Calculated properties

* amorphous In-Ga-Zn oxide (In:Ga:Zn = 4:1:1), O atom (bonded to 3 In; 3.04 Å from the defect) at an O vacancy with one H 4.0 Å away (charge -1; as H on metal; the missing O was bonded to 4 In; the metals nearest to the vacant site are In at 1.7 Å, In at 1.9 Å, In at 2.0 Å, Zn at 3.7 Å and Ga at 3.8 Å): LAK on r²SCAN geometries (remark: such values missed their lab check; a learned potential made the glass; metals trap two of the electrons, and in HSE06 such forms are almost never as stable as charge +1) ¹⁷O quadrupole coupling C_Q (eQV_zz/h) 5.21 MHz
* amorphous In-Ga-Zn oxide (In:Ga:Zn = 2:1:1), O atom (bonded to 2 In and 2 Zn; 3.86 Å from the defect) at interstitial H (charge +1; as a hydroxyl; nearest metals Zn at 2.5 Å, In at 2.6 Å, Zn at 2.7 Å, Ga at 2.9 Å and Zn at 2.9 Å): LAK on r²SCAN geometries (remark: such values missed their lab check; a learned potential made the glass; includes a lasting rearrangement of the glass) ¹⁷O quadrupole coupling C_Q (eQV_zz/h) 3.03 MHz
* cuprite (red copper oxide), Na_Cu–H_i center, charge +1, C1 symmetry, atom: the defect's H, with 1 O and 1 Na as neighbours: r2SCAN meta-GGA (remark: the structure may be metastable in r2SCAN) highest local vibrational mode (LVM) frequency with only this atom allowed to move 3268 cm^-1, ν̃_E (intermediate-stiffness axis, all other atoms fixed) 835 cm^-1, Einstein wavenumber along the softest principal axis (all other atoms fixed) 686 cm^-1
* beta-trisilicon tetranitride (space group P6_3/m, no. 176), point defect Pd_Si, charge +1, spin 1/2, about Cs symmetry, nucleus: Si with 4 N at 1.72 to 1.73 Å, 3.15 Å from the atom with the most spin, mean of 2 alike: HSE06 hybrid DFT Voronoi spin population of the atom 0.005 electrons, integrated s spin density inside the atomic PAW sphere 0.001 electrons, p-projected spin magnetization within the atom's PAW sphere 0.001 electrons, d-orbital spin population in the atom's PAW sphere 0.004 electrons
* hydroxylated anatase TiO2(001), with 4.7 terminal OH per nm², reaction O-H* + O-TiF3* → (O)2TiF2* + HF (later ligand exchange; following O-H* + TiF4 → O-TiF3* + HF; the grafted Ti is bonded to one O and one OH of the surface), 1.28 nm² cell: RPBE//r²SCAN+rVV10 (remark: r2SCAN+rVV10 missed its lab check on barriers) E_act 0.53 eV, barrier for the back reaction of the adsorbed products 0.23 eV, overall energy barrier including desorption (largest rise from any state to a later one) 0.53 eV
* GaP (gallium monophosphide), N_P–Te_P center, charge +1, Cs symmetry, local vibrational mode: the 3rd highest of 3: HSE06 at r²SCAN's lattice ω_harm (64-site cell, 1 k-point) 488 cm^-1
* 4H-carborundum (space group P6_3mc, no. 186), B_Si–B_Si center, 4H polytype, charge 0, C1 symmetry, local vibrational mode: the highest of 4, mainly a stretch of C-B: HSE06 at r²SCAN's lattice (remark: may lie within the host's longitudinal optical band) mode frequency (harmonic) 1010 cm^-1
* amorphous multicomponent oxide with In, Ga and Zn cations in a mole ratio of 1:4:1, O atom (bonded to 1 In and 2 Ga; 2.55 Å from the defect) at an O vacancy holding one H (charge -1; as H on metal; the missing O was bonded to 3 Ga; nearest metals Ga at 1.6 Å, Ga at 1.7 Å, Ga at 2.1 Å, Ga at 3.4 Å and Ga at 3.5 Å): LAK on r²SCAN geometries (remark: such values missed their lab check; a learned potential made the glass; metals trap two of the electrons, and in HSE06 such forms are almost never as stable as charge +1) ¹⁷O quadrupole coupling C_Q (eQV_zz/h) 3.41 MHz
* amorphous In-Zn oxide (In:Zn = 2:1), O atom (bonded to 4 Zn; 3.57 Å from the defect) at interstitial H (charge -1; as a hydroxyl; nearest metals Zn at 2.4 Å, Zn at 2.5 Å, Zn at 2.5 Å, Zn at 2.6 Å and In at 3.0 Å): r2SCAN meta-GGA (remark: such values missed their lab check; a learned potential made the glass; it may ionize in a larger cell; metals trap two of the electrons, and in HSE06 such forms are almost never as stable as charge +1) ¹⁷O quadrupole coupling C_Q (eQV_zz/h) 1.03 MHz, asymmetry ηQ of the quadrupole coupling tensor 0.68
* interstitial O near the interface of orthorhombic Hf0.5Zr0.5O2(100) on amorphous SiO2, 0.8 Å into the amorphous SiO2 from interface 2, bonded to 1 O + 1 Si at charge +2, bonded to 1 Hf + 2 Si at charge -2: HSE06 hybrid DFT (remark: one site in one model; includes a wider rearrangement of the stack; its rebonding leaves an atom further out short of a bond; this method missed its lab check) Hubbard U of the defect level, U_eff, with q = +1 as the middle charge state 0.15 eV
* H/Ge(110) (H-capped everywhere but the reacting site), band of the Ge-Si stretch of SiH bonded to two Cl and Ge (one mode per cell) at the reacting site after the step SiH2Cl2(g) → SiHCl2* + H* (at two bonded surface atoms (bare Ge and bare Ge)), computational cell 1.4 nm² in area: rev-vdW-DF2 (remark: not checked against measurements; the product may have lower forms) IR intensity per cell with the field normal to the surface 0.3 km/mol
* isolated Sn adatom on a 1T-SnS2 monolayer, unreacted with the surface: rev-vdW-DF2 (remark: the same calculation in r2SCAN+rVV10 missed its lab check; the program warned about an electronic state) adatom binding energy Eb, free-atom reference (positive = bound) 2.87 eV
* hexagonal La2O3 (space group P-3m1), C on O's site, net spin 2 μB at charge 0 and 1 μB at charge -1: HSE06 hybrid DFT generalised configuration coordinate offset ΔQ between the 0 and -1 charge states 2.45 amu^½ Å, largest single-atom relaxation between charge states 0 and -1 0.08 angstrom
* Ir (iridium) (space group Fm-3m, no. 225), cleavage along a (100) plane decorated with H interstitials, 13.54 H atoms/nm² (1 per primitive in-plane cell), charge-neutral supercell, cleaved between atomic layers 1.92 Å apart: r2SCAN meta-GGA (remark: not checked against measurements) change in rigid work of separation per H atom relative to the pure crystal -1.97 eV, σ_max of the rigid traction–separation curve 21.6 GPa, relative shift of the maximum traction from the pure-crystal value -55.4 %
* wurtzite AlN (space group P63mc), Be on Al's site next to Be on Al's site, charge -1, Cs symmetry, atom: the defect's Be with the shorter distance to its nearest N, with 3 N as neighbours: r2SCAN meta-GGA maximum eigenvalue of the atom's 3×3 on-site Hessian block (all other atoms frozen) 14.0 eV/Å², on-site force constant along the intermediate principal axis (all other atoms fixed) 12.9 eV/Å², self-force constant along the softest principal axis with the rest of the lattice frozen 6.82 eV/Å²
* non-polar orthorhombic (Pbcn) HfO2 with C on 3.12% of the anion sites and compensating vacancies on 3.12% of the O sites, stress-free, Hf32C2O60 cell: r2SCAN meta-GGA (remark: not checked against measurements) minimum pseudocubic lattice parameter 4.966 angstrom, middle pseudocubic lattice parameter 5.235 angstrom, longest edge of the pseudocubic cell 5.704 angstrom